Computed values

We ran DFT (LDA) on Nb2Co3Cu (space group R-3m) and found that its density of states within about 0.2 eV of the Fermi level is 1.371 states/eV per atom.
We ran vdW-DF-cx on cubic YRh3B (space group Pm-3m, no. 221) (in the ScRh3B lattice) and found that its density of states within about 0.2 eV of the Fermi level is 0.648 states/eV per atom.
When cubic Ni3AuSe (space group Pm-3m, no. 221) is calculated with DFT-HSE06, the density of states within about 0.2 eV of the Fermi level is 0.287 states/eV per atom.
When cubic neon (Ne) (space group Fm-3m, no. 225) is calculated with rVV10, the shear modulus (Hill average) is 1.71 GPa, the Young's modulus (Hill average) is 4.45 GPa, the elastic constant C11 is 4.91 GPa, the elastic constant C12 is 3.12 GPa and the elastic constant C44 is 2.63 GPa.
We ran DFT-HSE06 on monoclinic TiSn2S4Se2 (space group C2/m, no. 12) (in the ZrSn2S4Se2 lattice) and found that its theoretical band gap is 0.7 eV.
We ran DFT-PBEsol on cubic MgZr3P (space group Pm-3m, no. 221) and found that its Poisson's ratio (Hill average) is 0.272, its longitudinal speed of sound in a polycrystal is 6.043 km/s, its transverse speed of sound in a polycrystal is 3.384 km/s and its elastic Debye temperature is 393.7 K.
We ran DFT-PBEsol on cubic TiIrCoAl (space group F-43m, no. 216) and found that its formation energy is -0.8 eV/atom.
We ran DFT-HSE06 on orthorhombic Fe2Rh5Si (space group Pbam, no. 55) and found that its formation energy is -0.6 eV/atom.